Computed values

DFT-r2SCAN predicts that Ni2Ir [#71] has a shear modulus of elasticity of 118 GPa, a Young's modulus E of 306 GPa, a Poisson's ratio ν of 0.30, a calculated density of 14.3 g/cm³, a B of 251 GPa and a universal anisotropy index A^U of 0.68. DFT-r2SCAN predicts that CrPd6Au5 [#71] has a NN Pd–Au separation of 2.76 Å and a NN Cr–Pd separation of 2.78 Å. DFT-r2SCAN predicts that TaNi4Au [#216] has a N(EF) of 0.66 per eV per atom. DFT-r2SCAN gives LiCuMgF6 [#102] a ΔE_hull of 0.0 meV/atom, a cohesive energy of the solid of 4.13 eV atom⁻¹ and a calculated density of 3.71 g/cm³.